Computed values

| Compound | Space group | System | Functional | Remark | Result |
|---|---|---|---|---|---|
| HfTi$_{2}$Ga$_{2}$ | P4/mbm | (1 0 0) surface plane, film 3.6 angstroms in thickness | HISS | - | electronic DOS in a window of about ±0.2 eV centered on the Fermi energy 0.720 states/eV per atom |
| V$_{5}$Mo$_{4}$ | I4/mmm | (1 1 0) surface plane, film 6.4 angstroms in thickness | optPBE-vdW | - | electronic DOS in a window of about ±0.2 eV centered on the Fermi energy 1.255 states/eV per atom |
| ScZrN2 | R-3m | - | HSE | - | electronic DOS in a window of about ±0.2 eV centered on the Fermi energy 0.207 states/eV per atom; average electron speed at the Fermi level 9.277 10⁵ m/s |
| RhCu$_{5}$ | Cmmm | (1 0 0) surface plane, film 3.7 angstroms in thickness | vdW-DF-C09 | doubtful | electronic DOS in a window of about ±0.2 eV centered on the Fermi energy 0.583 states/eV per atom |
| VW$_{8}$ | I4/mmm | (1 0 0) surface plane, film 9.4 angstroms in thickness | GGA-PBEsol | - | electronic DOS in a window of about ±0.2 eV centered on the Fermi energy 0.861 states/eV per atom |
| MgRuCoGe | F-43m | (1 1 0) surface plane, film 6.3 angstroms in thickness | PBEsol+SOC | - | electronic DOS in a window of about ±0.2 eV centered on the Fermi energy 1.129 states/eV per atom; maximum local spin moment 0.854 μ_B; largest absolute orbital contribution to an atom's magnetic moment 0.111 μ_B |
| La$_{2}$PdAl$_{2}$ | C2/m | (0 0 1) surface plane, film 9.2 angstroms in thickness | r2SCAN+SOC | - | electronic DOS in a window of about ±0.2 eV centered on the Fermi energy 0.972 states/eV per atom |
| NbMnCoGa | F-43m | (110) surface, 10.4 Å film | LDA | - | electronic DOS in a window of about ±0.2 eV centered on the Fermi energy 0.748 states/eV per atom; spin polarisation near the Fermi level -26.87 %; maximum local spin moment 3.082 μ_B |